Calculated properties

PBEsol on HSE06 geometries predicts that the point defect Te_O in baddeleyite-type hafnia (charge -1, spin 1/2, on the O site with 3 Hf at a mean 2.08 Å, about C1 symmetry, nucleus: O with 3 Hf at 2.05 to 2.24 Å, 2.24 Å from the atom with the most spin) has a ¹⁷O Fermi contact term of -1.46 MHz, an anisotropic ¹⁷O hyperfine coupling constant b (A∥ = a + 2b) of -1.63 MHz, a ¹⁷O quadrupole coupling constant of 1.58 MHz and a Voronoi spin population of the atom of 0.042 electrons. HSE06 gives the point defect Ni_Zr in monoclinic zirconium dioxide (P21/c, monoclinic) (charge -2, spin 1, about C1 symmetry, nucleus: O with 3 Zr at 2.10 to 2.22 Å and 1 Ni at 2.27 Å, 2.27 Å from the atom with the most spin) a ¹⁷O Fermi contact term of -10.7 MHz, an anisotropic ¹⁷O hyperfine coupling constant b (A∥ = a + 2b) of -2.95 MHz, a ¹⁷O quadrupole coupling constant of -0.49 MHz, a nuclear quadrupole coupling asymmetry η of 0.79, a Voronoi spin population of the atom of 0.026 electrons and a s-orbital spin population in the atom's PAW sphere of 0.003 electrons. PBEsol on HSE06 geometries predicts that a nearest-neighbor C_O–Sc_Hf pair in ordered Hf0.5Zr0.5O2 (Pc, monoclinic) (polar orthorhombic phase, Hf and Zr in alternate (001) planes, charge +2, spin 1/2, on the O site with 1 Hf and 2 Zr at a mean 2.11 Å, about C1 symmetry, nucleus: O with 2 Zr at 2.12 to 2.26 Å, 1 Sc at 2.15 Å and 1 Hf at 2.20 Å, 2.68 Å from the atom with the most spin) has a ¹⁷O Fermi contact term of -7.98 MHz, an anisotropic ¹⁷O hyperfine coupling constant b (A∥ = a + 2b) of -2.29 MHz, a ¹⁷O quadrupole coupling constant of -1.27 MHz and a Voronoi spin population of the atom of 0.018 electrons. HSE06 gives Zn on Al's site next to Zn on Al's site in α-Al2O3 (R-3c) (charge -1, spin 1/2, about C1 symmetry, nucleus: O with 3 Al at 1.82 to 1.93 Å and 1 Zn at 1.92 Å, 3.91 Å from the atom with the most spin) (remark: HSE06, which gave the structure, may spread the hole too far) a ¹⁷O Fermi contact term of -10.2 MHz, an anisotropic ¹⁷O hyperfine coupling constant b (A∥ = a + 2b) of -7.77 MHz, a ¹⁷O quadrupole coupling constant of 2.36 MHz, a nuclear quadrupole coupling asymmetry η of 0.58, a Voronoi spin population of the atom of 0.043 electrons and a s-orbital spin population in the atom's PAW sphere of 0.002 electrons.